First-principles data

Q: What does r²SCAN+rVV10//rev-vdW-DF2 give for CuI* → Cu* + I* on θ-CuAl₂(001) (Al-terminated) with 6.8 CH₃/nm² preadsorbed (supercell area of 1.46 nm²) (remark: the same calculation in rev-vdW-DF2 missed its lab check on clean surfaces' barriers; the surface itself rearranges; the layer rearranges into a higher form than its reference, and a lower one may exist; an adsorbed atom has sunk below the surface; no saddle, as the path falls straight to the products; the top lies below the separated reactants or products)?
A: The peak energy of the proposed pathway relative to the adsorbed products at infinite separation is 0.52 eV.

Q: What does r2SCAN meta-GGA give for an In atom (bonded to 6 O; 3.67 Å from the defect) at an O vacancy (charge 0; the missing O was bonded to 4 In; nearest metals In at 1.7 Å, In at 2.0 Å, In at 2.3 Å, In at 2.7 Å and In at 3.4 Å) in In₂O₃ in the amorphous state (remark: not checked against measurements; a learned potential made the glass; with the core hole its sign may differ)?
A: The initial-state contribution to the In 1s binding energy shift from the average over In atoms in the defect-free film is 0.07 eV and the initial-state In 1s core-level binding energy shift relative to the same atom in the defect-free structure is 0.16 eV.

Q: What does RPBE give for Al/Pt(111) (single adatom, B step, triangular microfacet) (remark: the same calculation in r2SCAN+rVV10 missed its lab check on barriers)?
A: The terrace migration energy for hopping, upper terrace is 0.250 eV, the barrier to adatom hopping along the ascending step edge, on the lower terrace side is 0.209 eV and the Ehrlich–Schwoebel barrier for hopping (step-descent saddle energy minus terrace saddle energy) is 0.180 eV.

Q: What does optB88-vdW//rev-vdW-DF2 give for the reaction SiHCl3* → SiCl3* + H* on Si-terminated C54-TiSi2(111) precovered with 5.9 I per nm² (1.36 nm² cell) (remark: the same calculation in rev-vdW-DF2 missed its lab check on clean surfaces' barriers; the layer has a lower arrangement that the search missed; the barrier may be too high, as the path starts above the reactants' lowest state; the surface itself rearranges; the layer rearranges into a higher form than its reference, and a lower one may exist; the clean surface's value is doubtful)?
A: The transition-state destabilization relative to the clean surface, both energies referenced to the gas (positive = less stable) is 1.52 eV.

Task: estimate the RPBE on r²SCAN geometries result for an excess La atom in non-crystalline Ta₇₅Si₂₅ (largest interstitial voids as initial sites, relaxed, arithmetic mean over sites) (remark: not checked against measurements; a learned potential made the glass).
Answer: dissolution energy relative to bulk La 2.99 eV

Task: estimate the HISS result for H_i in a-In-Zn-O (In:Zn = 1:1) (sample #1 (162 atoms), Fermi level at the CBM, relative to ½H₂) (remark: a learned potential made the glass; not checked against measurements).
Answer: formation energy at the most stable site in charge state -1 (hydride only at charge -1) 0.50 eV

Task: estimate the RPBE-D3(0) on r²SCAN+rVV10 geometries result for one C atom on a suspended h-BN monolayer with a six-atom vacancy formed by removing one ring (remark: barely checked against measurements).
Answer: BE at the most stable site (vs. gas-phase atom, positive if bound) 6.15 eV and change in adsorption energy from the pristine sheet to the deepest site, negative if more strongly bound -5.12 eV

Task: estimate the rev-vdW-DF2 result for H₂O coadsorbed with acac on Mo(110) (acac preadsorbed at 2.3 nm⁻²) (1.75 nm² cell, acac: acetylacetonate) (remark: the layer has a lower arrangement that the search missed).
Answer: shortest O-Mo distance (adsorbate O, surface Mo) 2.32 Å and longest O-H bond length in the adsorbate 1.01 Å